First-principles data

## Rh2Ta9S6 in P-62m
r2SCAN meta-GGA results
number of 4d electrons per rhodium atom in filled states: 8.1
rhodium 4d band centre (filled states only, Fermi level at zero): -3.92 eV
number of 5d electrons per tantalum atom in filled states: 4.0
tantalum 5d band centre (filled states only, Fermi level at zero): -3.12 eV
number of 3p electrons per sulfur atom in filled states: 4.4
sulfur 3p band centre (filled states only, Fermi level at zero): -5.38 eV

## KUSi2O7 in P4/mbm
r2SCAN+U results
net magnetization: 0.00 μB/atom

## MgHf4Te8 in R-3m
r2SCAN+rVV10 results
Hf–Te nearest-neighbor distance: 2.87 Å
Mg–Te nearest-neighbor distance: 2.90 Å

## LiAgTcCl6 in P-31c
r2SCAN shifted to the HSE06 gap results
computed absorption onset energy minus bandgap: 0.16 eV
direct absorption onset at α = 10 μm⁻¹: 2.92 eV
direct absorption coefficient at 589 nm: 0.00 per μm
maximum theoretical PV efficiency for a 0.5-micrometer-thick absorber (direct absorption only): 7.7 %

## CaY3Fe in Pm-3m
r2SCAN meta-GGA results
volume: 31.5 Å³/atom

## Zr5Pt in P4/mmm
r2SCAN meta-GGA results
imaginary dielectric function ε_2 (interband only) at 3 eV: 14
imaginary dielectric function ε_2 (interband only) at 5 eV: 11

## BaMgTe2 in Pnma
r2SCAN+rVV10 shifted to the HSE06 gap results
computed absorption onset energy minus bandgap: 0.78 eV
direct absorption onset at α = 10 μm⁻¹: 3.25 eV
direct absorption coefficient at 589 nm: 0.11 per μm
maximum theoretical PV efficiency for a 0.5-micrometer-thick absorber (direct absorption only): 7.6 %

## Cs4K2SbAs in P-6m2
r2SCAN+SOC results
magnitude of the valence-band spin splitting: 0.00 meV
SOC-induced conduction-band spin splitting: 0.00 meV